{"formula": "Zn2SnO4 (P4122) with Ce on 6.25% of the Zn sites (1.5×10²¹ cm⁻³)", "case": "periodic array of neutral dopants, site beside 4 O, at the undoped r2SCAN lattice, site symmetry 2, no spin-orbit coupling", "xc": "HSE06 on r2SCAN geometries", "remark": "not checked against measurements", "Fermi-surface band velocity as a fraction of the undoped band's, corrected for folding by the dopant superlattice": 1.02, "Bloch spectral weight of the unfolded band at the Fermi level EF [%]": 93, "Ce contribution to the band at the Fermi level [%]": 1.2, "projected weight of the undoped band on the atom to be replaced, at the Fermi surface [%]": 1.9}
{"formula": "Y-doped InP (F-43m, 3.1×10²⁰ cm⁻³, 1.56% of In sites substituted)", "case": "without spin-orbit coupling, r2SCAN+rVV10 cell size and shape kept as before doping, periodically spaced neutral dopants", "xc": "TASK on r2SCAN geometries", "remark": "not checked against measurements", "relative conduction band velocity at EF assuming one electron per dopant (doped over undoped, with the dopant-array band-folding correction)": 0.99, "unfolded conduction-band spectral weight at the Fermi level expected for one electron per dopant [%]": 95, "Y-projected weight of the conduction band at the EF expected for one electron per dopant [%]": 0.6, "contribution of the replaced host atom to the conduction band before doping, at the Fermi level for one electron per dopant [%]": 0.8}
{"formula": "GaAlAs2 (P-4m2) with a substitutional Si concentration of 3.4×10²⁰/cm³ (1.56% of As lattice sites)", "case": "periodically doped ordered alloy, neutral impurities, r2SCAN cell parameters from before doping, excluding SOC", "xc": "TASK on r2SCAN geometries", "remark": "not checked against measurements", "Fermi-surface band velocity as a fraction of the undoped band's, corrected for folding by the dopant superlattice": 0.93, "Bloch spectral weight of the unfolded band at the Fermi level EF [%]": 82, "Si contribution to the band at the Fermi level [%]": 5.9, "projected weight of the undoped band on the atom to be replaced, at the Fermi surface [%]": 1.2}
{"formula": "Be-doped InAlP2 (P-4m2, 1.4×10²¹ cm⁻³, 12.5% of Al sites substituted)", "case": "periodically doped ordered alloy, neutral impurities, r2SCAN cell parameters from before doping, excluding SOC", "xc": "HSE06 on r2SCAN geometries", "remark": "not checked against measurements", "Fermi-surface band velocity as a fraction of the undoped band's, corrected for folding by the dopant superlattice": 1.02, "Bloch spectral weight of the unfolded band at the Fermi level EF [%]": 95, "Be contribution to the band at the Fermi level [%]": 1.3, "projected weight of the undoped band on the atom to be replaced, at the Fermi surface [%]": 0.7}
{"formula": "selenium-doped 2H-MoS2 (P63/mmc) at a doping concentration of 2.3×10²¹ cm⁻³ (6.25% of S sites)", "case": "layered bulk, neutral dopants in a periodic supercell, undoped r2SCAN+rVV10 lattice parameters, without SOC", "xc": "TASK on r2SCAN+rVV10 geometries", "remark": "not checked against measurements", "relative conduction band velocity at EF assuming one electron per dopant (doped over undoped, with the dopant-array band-folding correction)": 1.06, "unfolded conduction-band spectral weight at the Fermi level expected for one electron per dopant [%]": 91, "Se-projected weight of the conduction band at the EF expected for one electron per dopant [%]": 1.8, "contribution of the replaced host atom to the conduction band before doping, at the Fermi level for one electron per dopant [%]": 1.8}
{"formula": "Sn-substituted BAs (F-43m, B-site dopant fraction 3.12%, dopant concentration 1.1×10²¹ cm⁻³)", "case": "periodic neutral impurities, r2SCAN lattice of the undoped host, spin-orbit coupling neglected", "xc": "HSE06 on r2SCAN geometries", "remark": "not checked against measurements", "Fermi-surface band velocity as a fraction of the undoped band's, corrected for folding by the dopant superlattice": 0.97, "Bloch spectral weight of the unfolded band at the Fermi level EF [%]": 83, "Sn contribution to the band at the Fermi level [%]": 7.8, "projected weight of the undoped band on the atom to be replaced, at the Fermi surface [%]": 1.4}
{"formula": "nitrogen-doped 2H-MoTe2 (P63/mmc) at a doping concentration of 1.6×10²¹ cm⁻³ (6.25% of Te sites)", "case": "layered bulk, neutral dopants in a periodic supercell, undoped r2SCAN+rVV10 lattice parameters, without SOC", "xc": "r2SCAN on r2SCAN+rVV10 geometries", "remark": "not checked against measurements", "doped-to-pristine valence band velocity ratio with band folding removed, at the level reached by one hole per dopant": 0.89, "fraction of spectral weight preserved in the unfolded valence band at the energy that one hole per impurity atom would reach [%]": 59, "N site projection of the valence band at the Fermi level of one hole per dopant [%]": 0.4, "pre-doping valence-band weight on the substituted host atom at the energy reached by one hole per dopant [%]": 1.1}
{"formula": "S-substituted AlSb (F-43m, Sb-site dopant fraction 6.25%, dopant concentration 1.1×10²¹ cm⁻³)", "case": "without spin-orbit coupling, r2SCAN+rVV10 cell size and shape kept as before doping, periodically spaced neutral dopants", "xc": "LAK on r2SCAN geometries", "remark": "not checked against measurements; its carriers are neither clearly free nor bound", "relative conduction band velocity at EF assuming one electron per dopant (doped over undoped, with the dopant-array band-folding correction)": 0.89, "unfolded conduction-band spectral weight at the Fermi level expected for one electron per dopant [%]": 58, "S-projected weight of the conduction band at the EF expected for one electron per dopant [%]": 7.6, "contribution of the replaced host atom to the conduction band before doping, at the Fermi level for one electron per dopant [%]": 3.5}
{"formula": "3C-SiC:O (F-43m, [O] = 3.0×10²¹ cm⁻³, 6.25% of Si sites)", "case": "periodic dopants (q = 0, site sym. mm2), undoped r2SCAN cell, w/o SOC", "xc": "LAK on r2SCAN geometries", "remark": "not checked against measurements", "relative conduction band velocity at EF assuming one electron per dopant (doped over undoped, with the dopant-array band-folding correction)": 0.85, "unfolded conduction-band spectral weight at the Fermi level expected for one electron per dopant [%]": 67, "O-projected weight of the conduction band at the EF expected for one electron per dopant [%]": 8.5, "contribution of the replaced host atom to the conduction band before doping, at the Fermi level for one electron per dopant [%]": 4.8}
{"formula": "Al-doped InAs (F-43m, 5.6×10²⁰ cm⁻³, 3.12% of In sites substituted)", "case": "without spin-orbit coupling, r2SCAN+rVV10 cell size and shape kept as before doping, periodically spaced neutral dopants", "xc": "r2SCAN", "remark": "not checked against measurements", "relative conduction band velocity at EF assuming one electron per dopant (doped over undoped, with the dopant-array band-folding correction)": 0.99, "unfolded conduction-band spectral weight at the Fermi level expected for one electron per dopant [%]": 98, "Al-projected weight of the conduction band at the EF expected for one electron per dopant [%]": 0.9, "contribution of the replaced host atom to the conduction band before doping, at the Fermi level for one electron per dopant [%]": 2.0}
{"formula": "wurtzite CdSe (P63mc) with an Br-for-Se substitution level of 1.39%, 2.4×10²⁰ per cm³", "case": "without spin-orbit coupling, r2SCAN+rVV10 cell size and shape kept as before doping, periodically spaced neutral dopants", "xc": "TASK on r2SCAN geometries", "remark": "not checked against measurements", "Fermi-surface band velocity as a fraction of the undoped band's, corrected for folding by the dopant superlattice": 0.99, "Bloch spectral weight of the unfolded band at the Fermi level EF [%]": 99, "Br contribution to the band at the Fermi level [%]": 0.5, "projected weight of the undoped band on the atom to be replaced, at the Fermi surface [%]": 0.6}
{"formula": "O-substituted SiGe (F-43m, Ge-site dopant fraction 6.25%, dopant concentration 1.5×10²¹ cm⁻³)", "case": "ordered alloy, periodic array of neutral dopants, at the undoped r2SCAN lattice, site symmetry mm2, no spin-orbit coupling", "xc": "HSE06 on r2SCAN geometries", "remark": "not checked against measurements; the host is distorted throughout the cell", "doped-to-pristine valence band velocity ratio with band folding removed, at the level reached by one hole per dopant": 0.93, "fraction of spectral weight preserved in the unfolded valence band at the energy that one hole per impurity atom would reach [%]": 66, "O site projection of the valence band at the Fermi level of one hole per dopant [%]": 0.9, "pre-doping valence-band weight on the substituted host atom at the energy reached by one hole per dopant [%]": 3.7}
{"formula": "MgZnO2 (Pmc21) with H on 6.25% of the O sites (2.6×10²¹ cm⁻³)", "case": "ordered alloy, periodic array of neutral dopants, site beside 2 Mg and 2 Zn, at the undoped r2SCAN lattice, site symmetry m, no spin-orbit coupling", "xc": "HSE06 on r2SCAN geometries", "remark": "not checked against measurements; another form is close in energy, and other methods may prefer it", "Fermi-surface band velocity as a fraction of the undoped band's, corrected for folding by the dopant superlattice": 0.86, "Bloch spectral weight of the unfolded band at the Fermi level EF [%]": 77, "H contribution to the band at the Fermi level [%]": 1.4, "projected weight of the undoped band on the atom to be replaced, at the Fermi surface [%]": 3.6}
{"formula": "AlN (space group P63mc) doped with 3.0×10²¹ cm⁻³ Ge (6.25% of the Al sublattice)", "case": "periodic neutral impurities, r2SCAN lattice of the undoped host, spin-orbit coupling neglected", "xc": "r2SCAN", "remark": "not checked against measurements; its carriers are neither clearly free nor bound", "relative conduction band velocity at EF assuming one electron per dopant (doped over undoped, with the dopant-array band-folding correction)": 1.01, "unfolded conduction-band spectral weight at the Fermi level expected for one electron per dopant [%]": 83, "Ge-projected weight of the conduction band at the EF expected for one electron per dopant [%]": 26, "contribution of the replaced host atom to the conduction band before doping, at the Fermi level for one electron per dopant [%]": 5.7}
{"formula": "Br-doped ZnSe (F-43m, 3.4×10²⁰ cm⁻³, 1.56% of Se sites substituted)", "case": "periodic neutral impurities, r2SCAN lattice of the undoped host, spin-orbit coupling neglected", "xc": "TASK on r2SCAN geometries", "remark": "not checked against measurements", "Fermi-surface band velocity as a fraction of the undoped band's, corrected for folding by the dopant superlattice": 0.99, "Bloch spectral weight of the unfolded band at the Fermi level EF [%]": 98, "Br contribution to the band at the Fermi level [%]": 1.0, "projected weight of the undoped band on the atom to be replaced, at the Fermi surface [%]": 0.8}
{"formula": "Cl-doped rutile GeO2 (P42/mnm) with 2.08% of the O sites substituted (1.5×10²¹ cm⁻³)", "case": "periodic neutral impurities, r2SCAN lattice of the undoped host, spin-orbit coupling neglected", "xc": "r2SCAN", "remark": "not checked against measurements", "Fermi-surface band velocity as a fraction of the undoped band's, corrected for folding by the dopant superlattice": 0.99, "Bloch spectral weight of the unfolded band at the Fermi level EF [%]": 93, "Cl contribution to the band at the Fermi level [%]": 1.9, "projected weight of the undoped band on the atom to be replaced, at the Fermi surface [%]": 0.9}